* acid hydrolysis of the Si–O bond in the SiO$_{2}$ cluster model Si(OSiH$_{3}$)(OH)$_{2}$-OSiH$_{3}$ by aqueous H$_{3}$O⁺, extra explicit waters: 6, etchant: 1 M, mechanism: associative: PBE0-D3(BJ)/SMD//B3LYP-D4 (remark: this method missed its lab check; in ωB97M-V/SMD it lies below a neighboring minimum, so is no barrier from that side; probably too high, as the hydronium must stay beside the bond) Gibbs energy of activation Δ‡G for TS1 measured from the isolated reactants (formation of the Si-O bond, 25 °C) 72.7 kJ mol⁻¹, ΔG(isolated reactants → TS3) at 25 °C with Si-O bond breaking and H transfer in TS3 77.4 kJ mol⁻¹
* aqueous-phase reaction of NH$_{2}$O⁻ with GeH(GeH$_{3}$)$_{2}$-GeH$_{3}$ (Ge cluster model) that breaks the Ge-Ge bond, direct mechanism with no adduct intermediate, 3 additional explicit waters, etchant concentration 1 mol/L: PBE0-D3(BJ)/SMD//B3LYP-D4 (remark: this method missed its lab check; no saddle was found, so a constrained structure stands in for it; in ωB97M-V/SMD it lies below a neighboring minimum, so is no barrier from that side) ΔG‡ of the first step (concerted Ge–O formation and Ge–Ge cleavage) measured from the separated reactants at 25 °C 90.7 kJ mol⁻¹
* aqueous oxidation of the Si-P bond of SiH2(OH)-PH2 (a cluster model of phosphorus-doped silicon) by peracetic acid with HF, 3 more explicit waters, c(etchant) = 1 mol/L, etchant preassembled, oxidation in multiple steps: r2SCAN-D4/SMD//B3LYP-D4 (remark: this method missed its lab check; in ωB97M-V/SMD it lies below a neighboring minimum, so is no barrier from that side) ΔG‡(TS1) vs. separated reactants (Si–O formation + H transfer, 25 °C) 48.6 kJ mol⁻¹
* aqueous cleavage of the Ti-N bond of Ti(OOH)(OH)2-NHTi(OH)3 (a cluster model of titanium nitride in peroxide) by H2O2 (keeping its O-O bond), 3 additional explicit water molecules, 1 M etchant, pathway in which the metal first binds the incoming group: r2SCAN-D4/SMD//B3LYP-D4 (remark: this method missed its lab check; includes the metal's uptake of water; the metal may hold too few waters; forms with a further bridge, which can be much lower, were left out) Gibbs energy of activation Δ‡G for TS1 measured from the isolated reactants (formation of the Ti-O bond, 25 °C) 25.1 kJ mol⁻¹, G(first intermediate) − G(separated reactants) at 25 °C (intermediate with the bond intact and a new non-water group on the metal) -2.5 kJ mol⁻¹, free energy of intermediate 2, with the bond unbroken and a new non-aqua ligand on the metal centre, relative to the isolated reactants at 25 °C -39.6 kJ mol⁻¹, free energy of the H-transfer transition state TS3 relative to the isolated reactants at 25 °C -39.4 kJ mol⁻¹, free-energy change from the separated reactants to the third intermediate at 25 °C (scissile bond intact, incoming non-water group coordinated to the metal) -64.1 kJ mol⁻¹
* aqueous cleavage of the Si-O bond of Si(OH)3-OAs(OH)2 (a cluster model of arsenic-doped oxide) by H3PO4 with H3O⁺, 3 extra explicit H2O, [preassociated etchant] = 1 M, associative mechanism: ωB97M-V/SMD//B3LYP-D4 (remark: this method missed its lab check) ΔG‡(TS1) vs. separated reactants (Si–O formation + H transfer, 25 °C) 45.9 kJ mol⁻¹, Gibbs free energy of the intermediate (adduct) relative to the separated reactants at 25 °C 31.8 kJ mol⁻¹, ΔG(TS2, Si–O cleavage + 2 H transfers) vs. separated reactants at 25 °C 58.3 kJ mol⁻¹, relative free energy of the product complex (PC) at 25 °C, with the sum of the isolated reactants set to zero 13.3 kJ mol⁻¹
* peroxyacetic acid/HF oxidation of the Si-Si bond in the silicon cluster model SiH(OH)$_{2}$-SiH$_{3}$, in water, 3 more explicit waters, c(etchant) = 1 mol/L, etchant preassembled, oxidation in multiple steps: PBE0-D3(BJ)/SMD//B3LYP-D4 (remark: this method missed its lab check; in ωB97M-V/SMD it lies below a neighboring minimum, so is no barrier from that side) ΔG‡(TS1) vs. separated reactants (Si–O formation + H transfer, 25 °C) 59.3 kJ mol⁻¹, Gibbs free energy change from the isolated reactants to the second transition state (hydrogen transfer) at 25 °C 53.2 kJ mol⁻¹
* Si–N bond cleavage by aqueous OH⁻ in the silicon nitride cluster model SiF$_{3}$-N(SiH$_{3}$)$_{2}$, extra explicit waters: 6, etchant: 1 M, mechanism: associative: LC-ωPBE-D3(BJ)/SMD//B3LYP-D4 (remark: this method missed its lab check; no saddle was found, so a constrained structure stands in for it) relative Gibbs free energy of TS1 (Si-O bond forming and 2 H transfers, 25 °C, separated reactants set to zero) 32.1 kJ mol⁻¹
* Ge–N bond breaking by OH⁻(aq) in the GeF$_{3}$-NHGe(OH)$_{3}$ cluster model of an oxidized Ge nitride surface, extra explicit waters: 3, etchant: 1 M, mechanism: associative: ωB97M-V/SMD//B3LYP-D4 (remark: this method missed its lab check; no saddle was found, so a constrained structure stands in for it) Gibbs energy of activation Δ‡G for TS1 measured from the isolated reactants (formation of the Ge-O bond, 25 °C) -3.1 kJ mol⁻¹
* pure-water hydrolysis of Si-O in Si(CH$_{2}$CH$_{2}$CF$_{3}$)(OH)$_{2}$-OSiH$_{3}$, a cluster model of a low-κ film or a silane monolayer, model with 3 extra explicit waters, reacting associatively in pure water: ωB97M-V/SMD//B3LYP-D4 (remark: this method missed its lab check; in ωB97M-V/SMD it lies below a neighboring minimum, so is no barrier from that side) relative Gibbs free energy of TS1 (Si-O bond forming and 2 H transfers, 25 °C, separated reactants set to zero) 101.5 kJ mol⁻¹, Gibbs energy of the Si–O cleavage/H-transfer transition state TS2 at 25 °C relative to the reactants at infinite separation 93.8 kJ mol⁻¹
* F⁻-mediated splitting of SiF$_{3}$-Ge(SiH$_{3}$)$_{3}$ (SiGe model cluster) at its Si–Ge bond under aqueous conditions, extra explicit waters: 3, etchant: 1 M, mechanism: associative: r2SCAN-D4/SMD//B3LYP-D4 (remark: this method missed its lab check; no saddle was found, so a constrained structure stands in for it) Gibbs energy of activation Δ‡G for TS1 measured from the isolated reactants (formation of the Si-F bond, 25 °C) 26.6 kJ mol⁻¹
* aqueous cleavage of the Al-O bond of [Al(OH)3-OSi(OH)3]⁻ (a cluster model of a silicate of Al) by H2O2 (keeping its O-O bond), 3 additional explicit water molecules, 1 M etchant, pathway in which the metal first binds the incoming group: PBE0-D3(BJ)/SMD//B3LYP-D4 (remark: this method missed its lab check; includes the metal's uptake of water; the metal may hold too few waters; forms with a further bridge, which can be much lower, were left out) ΔG‡(TS1) vs. separated reactants (Al–O formation + H transfer, 25 °C) 50.7 kJ mol⁻¹
* OH⁻ attack on a GeH$_{2}$(SiH$_{3}$)-SiH$_{3}$ cluster representing SiGe with Ge–Si bond rupture in aqueous medium, direct mechanism with no adduct intermediate, 6 additional explicit waters, etchant concentration 1 mol/L: ωB97M-V/SMD//B3LYP-D4 (remark: this method missed its lab check; no saddle was found, so a constrained structure stands in for it) ΔG(TS1) vs. separated reactants (Ge-O forms, Ge-Si breaks, 25 °C) 114.2 kJ mol⁻¹
* H$_{2}$SO$_{4}$ attack on a Hf(OH)$_{3}$-OHf(OH)$_{3}$ cluster representing HfO$_{2}$ with Hf–O bond rupture in aqueous medium, 3 additional explicit water molecules, 1 M preassociated etchant, incoming ligand binds to the metal first: r2SCAN-D4/SMD//B3LYP-D4 (remark: this method missed its lab check; includes the metal's uptake of water; the metal may hold too few waters; forms with a further bridge, which can be much lower, were left out) Gibbs energy of activation Δ‡G for TS1 measured from the isolated reactants (formation of the Hf-O bond, 25 °C) -121.3 kJ mol⁻¹
* HF attack on a Sc(OH)$_{2}$(H$_{2}$O)-NHSc(OH)$_{2}$(H$_{2}$O) cluster representing ScN with Sc–N bond rupture in aqueous medium, 3 additional explicit water molecules, 1 M etchant, pathway in which the metal first binds the incoming group: ωB97M-V/SMD//B3LYP-D4 (remark: this method missed its lab check; includes the metal's uptake of water; the metal may hold too few waters; forms with a further bridge, which can be much lower, were left out) Gibbs energy of activation Δ‡G for TS1 measured from the isolated reactants (formation of the Sc-F bond, 25 °C) -65.4 kJ mol⁻¹, Gibbs energy of the Sc–N cleavage/H-transfer transition state TS2 at 25 °C relative to the reactants at infinite separation -66.7 kJ mol⁻¹, relative free energy of the product complex (PC) at 25 °C, with the sum of the isolated reactants set to zero -179.2 kJ mol⁻¹
* Si(SiH$_{3}$)$_{3}$-Br + H2O (aqueous Si-Br cleavage assisted by HF, cluster model of halogen-etched Si), extra explicit waters: 3, etchant: 1 M, mechanism: associative: ωB97M-V/SMD//B3LYP-D4 (remark: this method missed its lab check; no saddle was found, so a constrained structure stands in for it) Gibbs energy of activation Δ‡G for TS1 measured from the isolated reactants (formation of the Si-O bond, 25 °C) 34.0 kJ mol⁻¹
* H$_{3}$PO$_{4}$ attack on a Ge(OGeH$_{3}$)(OH)$_{2}$-OGeH$_{3}$ cluster representing GeO$_{2}$ with Ge–O bond rupture in aqueous medium, extra explicit waters: 3, etchant: 1 M, mechanism: associative: PBE0-D3(BJ)/SMD//B3LYP-D4 (remark: this method missed its lab check; in ωB97M-V/SMD it lies below a neighboring minimum, so is no barrier from that side) ΔG‡(TS1) vs. separated reactants (Ge–O formation + H transfer, 25 °C) 19.4 kJ mol⁻¹
* Si–Si bond oxidation by H$_{2}$O$_{2}$ in the presence of HF in water (SiH(OH)$_{2}$-SiH$_{3}$ cluster model of Si), 3 more explicit waters, c(etchant) = 1 mol/L, etchant preassembled, oxidation in multiple steps: PBE0-D3(BJ)/SMD//B3LYP-D4 (remark: this method missed its lab check; in ωB97M-V/SMD it lies below a neighboring minimum, so is no barrier from that side) ΔG‡(TS1) vs. separated reactants (Si–O formation + H transfer, 25 °C) 50.9 kJ mol⁻¹
* Si-C scission of SiF$_{3}$-C$_{6}$H$_{5}$ by F⁻ in water, modelling a low-k film before or after plasma exposure, extra explicit waters: 3, etchant: 1 M, mechanism: associative: ωB97M-V/SMD//B3LYP-D4 (remark: this method missed its lab check; no saddle was found, so a constrained structure stands in for it) Gibbs energy of activation Δ‡G for TS1 measured from the isolated reactants (formation of the Si-F bond, 25 °C) 31.2 kJ mol⁻¹
* wet-etch step in which aqueous HF cleaves the Si-H bond on silicon (modeled as the cluster SiH(SiH$_{3}$)$_{2}$-H), extra explicit waters: 4, etchant: 1 M, mechanism: associative: LC-ωPBE-D3(BJ)/SMD//B3LYP-D4 (remark: this method missed its lab check; no saddle was found, so a constrained structure stands in for it) Gibbs energy of activation Δ‡G for TS1 measured from the isolated reactants (formation of the Si-F bond, 25 °C) 80.5 kJ mol⁻¹
* water-induced Ge–S bond scission in aqueous GeH$_{2}$(OH)-SGeH$_{3}$ (a molecular model of GeS$_{2}$), model with 3 extra explicit waters, reacting associatively in pure water: r2SCAN-D4/SMD//B3LYP-D4 (remark: this method missed its lab check; in ωB97M-V/SMD it lies below a neighboring minimum, so is no barrier from that side) relative Gibbs free energy of TS1 (Ge-O bond forming and 2 H transfers, 25 °C, separated reactants set to zero) 68.2 kJ mol⁻¹
* Si(SiH$_{3}$)$_{3}$-Br + H2O (aqueous Si-Br cleavage assisted by H$_{3}$PO$_{4}$, cluster model of halogen-etched Si), extra explicit waters: 3, etchant: 1 M, mechanism: associative: ωB97M-V/SMD//B3LYP-D4 (remark: this method missed its lab check; no saddle was found, so a constrained structure stands in for it) Gibbs energy of activation Δ‡G for TS1 measured from the isolated reactants (formation of the Si-O bond, 25 °C) 33.4 kJ mol⁻¹
* the aqueous cleavage of the Ge-N bond of GeF3-NH2 (a cluster model of the oxidised surface of a nitride of Ge) by water, 3 further explicit waters, in pure water, associative path: PBE0-D3(BJ)/SMD//B3LYP-D4 (remark: this method missed its lab check; no saddle was found, so a constrained structure stands in for it) Gibbs energy of activation Δ‡G for TS1 measured from the isolated reactants (formation of the Ge-O bond, 25 °C) 25.4 kJ mol⁻¹
* aqueous Si–N bond breaking in Si(OH)$_{3}$–N(SiH$_{3}$)$_{2}$ (model cluster for silicon nitride) by H$_{2}$O$_{2}$ without breaking H$_{2}$O$_{2}$'s O–O bond, extra explicit waters: 3, etchant: 1 M, mechanism: associative: ωB97M-V/SMD//B3LYP-D4 (remark: this method missed its lab check; in ωB97M-V/SMD it lies below a neighboring minimum, so is no barrier from that side) ΔG‡(TS1) vs. separated reactants (Si–O formation + H transfer, 25 °C) 75.9 kJ mol⁻¹
* aqueous oxidation of an edge SiHF-Si linkage in an H-terminated 10-atom Si cluster that represents the (100) surface, by H$_{2}$O$_{2}$ in the presence of NH$_{3}$, 3 more explicit waters, c(etchant) = 1 mol/L, etchant preassembled, oxidation in multiple steps: ωB97M-V/C-PCM//B3LYP-D4 (remark: this method missed its lab check; in ωB97M-V/SMD it lies below a neighboring minimum, so is no barrier from that side) ΔG‡(TS1) vs. separated reactants (Si–O formation + H transfer, 25 °C) 30.4 kJ mol⁻¹